| compound | space group | system | functional | remark | result |
|---|---|---|---|---|---|
| Al2CuPt2MnTi2 | P-4m2 | neutral vacant Pt site (site 2 of 2), 32-atom simulation cell | hybrid DFT (HSE06) | - | density of states within about 0.4 eV of the Fermi energy 0.278 states/eV per atom |
| ZnAuYLa | F-43m | neutral Au on the Zn site, 32-atom supercell, referenced to the pure elements | hybrid DFT (HSE06) | doubtful: it includes the strain energy of another functional's geometry | defect formation enthalpy ΔHf -1.06 eV |
| Heusler ScPd2Sn | Fm-3m | (110) surface, 11.5 Å film | DFT-LDA | doubtful: it includes the strain energy of another functional's geometry | specific surface energy 1.39 J/m^2 |
| FeRh5Pt4 | P4/mmm | Ni substituting for Pt (site 2 of 2), 12.5% Ni | PBEsol+DMFT | not the ground state | max. long-lived d moment (PM state) 2.098 μB; maximum instantaneous local moment of a d shell 2.561 μB |